| Formula | Space group | Theory | Density of states N(E) averaged over approximately EF ± 0.4 eV [states/eV per atom] |
|---|---|---|---|
| Sc4RhAg3 | P4/mmm, tetragonal | HSE06 | 0.573 |